Computed values

At the PBE level, Sn2Fe3Mn3 (P-6m2) (biaxially strained by +1.5% in the (0001) plane) shows a calculated band gap of 0.00 eV.